Calculated properties

Formula & Symmetry & Method & Shear modulus [GPa] & Young's modulus of elasticity [GPa] \\
\hline
MgHgSi2P4 & I-4 & r2SCAN & 41 & 106 \\
Y2CaPo4 & Cmcm, orthorhombic & r2SCAN+rVV10 & 19 & 49 \\